Within PBEsol, O3SbSc [R3m] is found to have a shear sound speed (polycrystalline) of 2.641 km/s and an elastic-constant Debye temperature T_D of 361.2 K.